DFT results

r2SCAN gives TiN (space group Fm$\bar{3}$m, cubic) (sheared along [1$\bar{1}$0] on (110) with all other stress components relaxed to a constant 2 GPa hydrostatic tension, stress and strain in excess of their hydrostatic values) (remark: past the first instability in r2SCAN) a distance between the Ti-N neighbours that the load stretches most (at 14% shear strain) of 2.309 Å, a distance between the Ti-N neighbours that the load stretches most (at 17.5% shear strain) of 2.368 Å, a distance between the Ti-N neighbours that the load stretches most (at 21% shear strain) of 2.430 Å and a distance between the Ti-N neighbours that the load stretches most (at 24.5% shear strain) of 2.495 Å.